Compound  Space group  Method  Result
Ca₅LaS₆  C2/m, monoclinic  r²SCAN  Ca–S nearest-neighbor distance 2.83 Å; La–S nearest-neighbor distance 2.90 Å
LaMgZnIn  F4̄3m, cubic  r²SCAN  La–In nearest-neighbor distance 3.17 Å; Mg–Zn nearest-neighbor distance 3.17 Å
CdBr  C2/m, monoclinic  r2SCAN+rVV10  nearest-neighbour spacing d(Cd–Cd) 2.64 Å; Cd–Br nearest-neighbor distance 2.79 Å
PbMg₃(CO₃)₄  R32, rhombohedral  r²SCAN  C–O nearest-neighbor distance 1.28 Å; Mg–O nearest-neighbor distance 2.02 Å; Pb–O nearest-neighbor distance 2.52 Å
RbMnNpO₆  P312, trigonal  r²SCAN  Mn–O nearest-neighbor distance 1.90 Å; Np–O nearest-neighbor distance 2.01 Å; Rb–O nearest-neighbor distance 2.89 Å
Hf₃V₈In  R3m, rhombohedral  r²SCAN  nearest-neighbour spacing d(V–V) 2.53 Å; Hf–V nearest-neighbor distance 2.98 Å; V–In nearest-neighbor distance 3.06 Å
NaCa₄F₁₀  C2/m, monoclinic  r²SCAN  nearest-neighbour spacing d(F–F) 2.06 Å; Na–F nearest-neighbor distance 2.21 Å; Ca–F nearest-neighbor distance 2.33 Å
Y₄AsTe₂Se  P2/m, monoclinic  r2SCAN+rVV10  Y–As nearest-neighbor distance 2.81 Å; Y–Se nearest-neighbor distance 2.87 Å; Y–Te nearest-neighbor distance 3.10 Å
MnWF₆  R3̄, rhombohedral  r2SCAN+U  W–F nearest-neighbor distance 1.98 Å; Mn–F nearest-neighbor distance 2.11 Å
potassium lutetium double molybdate (KLuMo₂O₈)  P3̄m1, trigonal  r²SCAN  Mo–O nearest-neighbor distance 1.72 Å; Lu–O nearest-neighbor distance 2.19 Å; K–O nearest-neighbor distance 2.86 Å
Ba₃Pd₂Sb₄  C2/m, monoclinic  r2SCAN+rVV10  Pd–Sb nearest-neighbor distance 2.65 Å; Ba–Sb nearest-neighbor distance 3.52 Å
K₃LaSb₂Te₆  C2/m, monoclinic  r2SCAN+rVV10  Sb–Te nearest-neighbor distance 3.09 Å; La–Te nearest-neighbor distance 3.22 Å; K–Te nearest-neighbor distance 3.44 Å
W₄SiB  P4/mcc, tetragonal  r²SCAN  W–B nearest-neighbor distance 2.38 Å; nearest-neighbour spacing d(Si–Si) 2.42 Å
NbPd₇Sb₂  I4/mmm, tetragonal  r²SCAN  Pd–Sb nearest-neighbor distance 2.71 Å; Nb–Pd nearest-neighbor distance 2.77 Å; nearest-neighbour spacing d(Pd–Pd) 2.77 Å
CaMg₂S₃  P3̄m1, trigonal  r²SCAN  Mg–S nearest-neighbor distance 2.63 Å; Ca–S nearest-neighbor distance 2.79 Å
CsZn₂In₂F₇  R32, rhombohedral  r²SCAN  Zn–F nearest-neighbor distance 1.89 Å; In–F nearest-neighbor distance 2.27 Å; Cs–F nearest-neighbor distance 3.17 Å
YCu₂In₅  Immm, orthorhombic  r²SCAN  Cu–In nearest-neighbor distance 2.55 Å; Y–Cu nearest-neighbor distance 3.31 Å
Sc₄Ni₃Ru  P4/mmm, tetragonal  r²SCAN  Sc–Ni nearest-neighbor distance 2.72 Å; Sc–Ru nearest-neighbor distance 2.73 Å
Mg2InGa6  Immm  r²SCAN  nearest-neighbour spacing d(Ga–Ga) 2.52 Å; Mg–Ga nearest-neighbor distance 2.70 Å; In–Ga nearest-neighbor distance 3.01 Å
LiMn3(PO4)3  C2/c  r2SCAN+U  P–O nearest-neighbor distance 1.52 Å; Mn–O nearest-neighbor distance 1.87 Å; Li–O nearest-neighbor distance 2.15 Å
AgCoScCl6  P-31c  r2SCAN+U  Co–Cl nearest-neighbor distance 2.46 Å; Sc–Cl nearest-neighbor distance 2.49 Å; Ag–Cl nearest-neighbor distance 2.76 Å
Zr2RhAl  Amm2  r²SCAN  Rh–Al nearest-neighbor distance 2.69 Å; Zr–Rh nearest-neighbor distance 2.76 Å
Ni₈GaP₂  P1̄, triclinic  r²SCAN  Ni–P nearest-neighbor distance 2.17 Å; Ni–Ga nearest-neighbor distance 2.43 Å
Ca₃YMn₄O₁₂  Pm, monoclinic  r2SCAN+U  Mn–O nearest-neighbor distance 1.90 Å; Y–O nearest-neighbor distance 2.28 Å; Ca–O nearest-neighbor distance 2.31 Å
Ba₆O₅F  C2/m, monoclinic  r²SCAN  Ba–O nearest-neighbor distance 2.67 Å; Ba–F nearest-neighbor distance 2.84 Å
RbEu3F10  Fm-3m  r²SCAN  Eu–F nearest-neighbor distance 2.26 Å; Rb–F nearest-neighbor distance 2.84 Å
Y₂Ni₂Al  Cmmm, orthorhombic  r²SCAN  nearest-neighbour spacing d(Ni–Ni) 2.42 Å; Ni–Al nearest-neighbor distance 2.66 Å; Y–Ni nearest-neighbor distance 2.80 Å
Ag₂FeScO₄  P3̄m1, trigonal  r2SCAN+U  Fe–O nearest-neighbor distance 2.06 Å; Ag–O nearest-neighbor distance 2.08 Å; Sc–O nearest-neighbor distance 2.09 Å
ussingite (Na₂AlSi₃O₈(OH))  -  r²SCAN  H–O nearest-neighbor distance 1.04 Å; Si–O nearest-neighbor distance 1.59 Å; Al–O nearest-neighbor distance 1.74 Å; Na–O nearest-neighbor distance 2.26 Å
SrRhPdP₂  I4̄m2, tetragonal  r²SCAN  nearest-neighbour spacing d(P–P) 2.26 Å; Pd–P nearest-neighbor distance 2.47 Å; Rh–P nearest-neighbor distance 2.47 Å; Sr–P nearest-neighbor distance 3.16 Å
RbHg₂GaF₈  P1̄, triclinic  r²SCAN  Ga–F nearest-neighbor distance 1.87 Å; Hg–F nearest-neighbor distance 2.09 Å; Rb–F nearest-neighbor distance 2.82 Å
Na₅Li₃Ti₅O₁₄  P1, triclinic  r²SCAN  Ti–O nearest-neighbor distance 1.82 Å; Li–O nearest-neighbor distance 2.03 Å; Na–O nearest-neighbor distance 2.25 Å